At the r²SCAN level, an O atom (bonded to 2 In and 1 Zn; to 2 In and 2 Zn without the defect; 2.56 Å from the defect) at an O vacancy (charge +2; the missing O was bonded to 4 In and 1 Zn; nearest metals Zn at 2.3 Å, In at 2.4 Å, In at 2.4 Å, In at 2.5 Å and In at 2.8 Å) in amorphous In-Zn-O with In:Zn = 2:1 (remark: not checked against measurements; a learned potential made the glass; includes a lasting rearrangement of the glass; without the cell's charged background, about 0.2 eV higher per unit of positive charge; with the core hole its sign may differ) shows an initial-state O 1s binding energy relative to the average for oxygen in the defect-free film of 0.02 eV and an initial-state O 1s core-level binding energy shift relative to the same atom in the defect-free structure of -0.09 eV.
At the harmonic transition-state theory on rev-vdW-DF2 level, the reaction Si3H8* → SiH3SiH2SiH2* + H* on Si-terminated C54-TiSi2(111) precovered with 1.7 C6H6 per nm² (1.82 nm² cell) (remark: this method missed its lab check on clean surfaces' barriers; an adsorbed state may be short-lived; the saddle is mainly another motion than the bond's breaking; may be too fast, as any rise to the separated fragments isn't counted) shows a log10 k_b (s⁻¹ per site, unit coverages) at 300 °C of 8.7.
According to optB88-vdW//rev-vdW-DF2, Cl abstraction from adsorbed SiClN(C(CH3)(NCH(CH3)2))(CH(CH3)2) to give adsorbed SiN(C(CH3)(NCH(CH3)2))(CH(CH3)2) and adsorbed Cl on the Ni/Si-terminated NiSi(010) surface (axes b < a < c) (remark: not checked against measurements; the surface itself rearranges) has a Δ_rE for separately adsorbed species of -0.35 eV.
According to ωB97M-V/SMD//B3LYP-D4 with 12 explicit outer waters, the aqueous equilibrium [WO3(OH)]⁻ + C6H6O3 ⇌ [WO2(C6H5O3)(OH)2]⁻ (ligand, in any protonation state: maltolate) (remark: not checked against measurements, and ωB97M-V/SMD's mean absolute error on binding constants is 2.5 log units) has a log K value for the reaction at 25 °C of 7.0 and a standard free energy of reaction (ΔG°_r, 25 °C) of -40.1 kJ/mol.